DFT results

| Formula | Space group | System | Functional | Bulk modulus [GPa] |
|---|---|---|---|---|
| Ir3Ge | Pm-3m | on the lattice of Ni3Ge | HISS | 998 |
| LiLa2AgO2S2 | P-4m2 | - | SevenNet-l3i5 (machine-learned potential) | 71 |
| Ga4 N1 P3 | #221 | on the lattice of Ga4As3N | PBEsol | 62 |
| lanthanum scandium telluride (La2ScTe) | #166 | - | HSE06 | 40 |
| MnIrZn4 intermetallic | #12 | - | SevenNet-0 (machine-learned potential) | 125 |
| silver gold indium antimonide (Ag7AuIn2Sb) | #8 | - | MACE-MPA-0 (machine-learned potential) | 72 |
| potassium rubidium gold bromide (KRb5Au2Br4) | #12 | - | HSE06 | 11 |
| calcium tin nitride (Ca2SnN2) | #12 | - | HSE06 | 83 |
| IrCo5 intermetallic | #12 | - | SevenNet-l3i5 (machine-learned potential) | 217 |
| Hg5 Mg1 S2 Te4 | #156 | - | PBEsol | 44 |
| BaAu3Cu2 intermetallic | #191 | - | MACE-MPA-0 (machine-learned potential) | 69 |
| lutetium titanium tin nitride (Lu3TiSn2N2) | #156 | - | PBEsol | 120 |
| VReFe4 | F-43m | - | SevenNet-0 (machine-learned potential) | 357 |
| Ge2 O6 Ti1 | #162 | - | r2SCAN | 246 |
| barium lead hafnium oxide (BaPbHf2O6) | #25 | - | SevenNet-l3i5 (machine-learned potential) | 143 |
| zirconium cobalt antimonide (Zr2CoSb) | #11 | - | PET-OMat-S (machine-learned potential) | 114 |
| TiRhCoZn | F-43m | - | r2SCAN | 205 |
| Ca3YPt4 intermetallic | #139 | - | PET-OMAD-S (machine-learned potential) | 84 |
| TiAg2Al5 | I4/mmm | on the lattice of TiCo2Al5 | HSE06 | 222 |
| MoNi8 intermetallic | #139 | - | EAM (force field) | 170 |
| N1 O1 Sb1 | #9 | - | MACE-MPA-0 (machine-learned potential) | 30 |
| Ag2Cu7 intermetallic | #162 | on the lattice of Ni2Cu7 | SevenNet-l3i5 (machine-learned potential) | 317 |
| CuAu2Sn4 intermetallic | #166 | - | PBEsol | 84 |
| tantalum molybdenum carbide (Ta3MoC4) | #139 | - | r2SCAN | 340 |